## HfO2/SiO2 on Si0.75Ge0.25(001) strained to Si, Si atom (bonded to 3 O at 1.61 to 1.66 Å and 1 Si at 2.52 Å; 1.2 Å from the defect's centre; 2.4 Å into the amorphous SiO2 from the Si0.75Ge0.25/SiO2 interface at the channel's upper face) at an O vacancy (charge 0; 2.2 Å into the amorphous SiO2 from the Si0.75Ge0.25/SiO2 interface at the channel's upper face) in a stack
HSE06 results
remark: one small model of the interface; the alloy is an ordered stand-in
IAO atomic charge of silicon in the electronic ground state: 1.39 e

## SiO2/4H-SiC stack with (0001) and (000-1) interfaces (model 3), Si atom (bonded to 4 C at 1.78 to 1.93 Å; 1.8 Å from the defect's centre; 1.3 Å into the 4H-SiC from the interface at the C face (000-1) of 4H-SiC) at a C dangling bond (backed by three Si) (charge -1; 0.8 Å into the 4H-SiC from the interface at the C face (000-1) of 4H-SiC) in a stack
HSE06 results
remark: one small model of the interface
IAO atomic charge of silicon in the electronic ground state: 1.05 e

## atomistic model 2 of SiO2 on the (110) surface of silicon, Si atom (bonded to 1 H at 1.49 Å and 3 Si at 2.28 to 2.34 Å; 2.1 Å into the Si from the interface) in a stack
HSE06 results
remark: one small model of the interface
IAO atomic charge of silicon in the electronic ground state: 0.11 e

## HfO2/SiO2 gate stack on Si(001), Si atom (bonded to 3 Si at 2.35 to 2.42 Å; 0.0 Å from the defect's centre; 0.4 Å into the Si from the Si/SiO2 interface at the channel's lower face) at a Si dangling bond (backed by three Si) (charge -1; 0.4 Å into the Si from the Si/SiO2 interface at the channel's lower face) in a stack
HSE06 results
remark: one small model of the interface
IAO atomic charge of silicon in the electronic ground state: -0.34 e

## SiO2 on Si0.75Ge0.25(110) biaxially strained to the Si lattice constant, Si atom (bonded to 2 Si at 2.32 to 2.35 Å and 1 Ge at 2.39 Å; 2.4 Å from the defect's centre; 4.6 Å into the Si0.75Ge0.25 from the interface) at a Si vacancy (charge -1; spin moment 1 μB; 4.5 Å into the Si0.75Ge0.25 from the interface) in a stack
HSE06 results
remark: one small model of the interface
IAO atomic charge of silicon in the electronic ground state: -0.01 e

## all-amorphous SiO2-on-InGaZnO4 stack, Si atom (bonded to 4 O at 1.60 to 1.67 Å; 4.3 Å from the defect's centre; 1.1 Å into the amorphous SiO2 from the interface) at an O vacancy with added N (charge +3; spin moment 2 μB; 0.2 Å into the amorphous InGaZnO4 from the interface) in a stack
HSE06 results
remark: one small model of the interface; includes a wider rearrangement of the stack; atoms move off their sites
IAO atomic charge of silicon in the electronic ground state: 1.78 e

## SiO2 on Si3N4 (model 2), Si atom (bonded to 4 O at 1.61 to 1.65 Å; 5.0 Å into the amorphous SiO2 from the interface) in a stack
HSE06 results
remark: one small model of the interface
IAO atomic charge of silicon in the electronic ground state: 1.84 e

## monoclinic HfO2(001) film on an amorphous SiO2 substrate, Si atom (bonded to 4 O at 1.61 to 1.64 Å; 5.7 Å into the amorphous SiO2 from the interface) in a stack
HSE06 results
remark: one small model of the interface
IAO atomic charge of silicon in the electronic ground state: 1.86 e

## HfO2/SiO2 on strained Si0.5Ge0.5(001) lattice-matched in plane to Si, Si atom (bonded to 4 O at 1.60 to 1.63 Å; 2.5 Å into the amorphous SiO2 from the SiO2/HfO2 interface nearest the channel's upper face) in a stack
HSE06 results
remark: one small model of the interface; the alloy is an ordered stand-in
IAO atomic charge of silicon in the electronic ground state: 1.83 e

## Si4O5N2 on Si(001), Si atom (bonded to 1 O at 1.60 Å and 3 N at 1.69 to 1.89 Å; 0.0 Å from the defect's centre; 1.4 Å into the amorphous Si4O5N2 from the interface) at a Si dangling bond (backed by two N and one O) (charge +1; 1.4 Å into the amorphous Si4O5N2 from the interface) in a stack
HSE06 results
remark: one small model of the interface
IAO atomic charge of silicon in the electronic ground state: 1.62 e

## Si3N4/Si(001), Si atom (bonded to 4 N at 1.66 to 1.78 Å; 3.4 Å into the amorphous Si3N4 from the interface) in a stack
HSE06 results
remark: one small model of the interface
IAO atomic charge of silicon in the electronic ground state: 1.48 e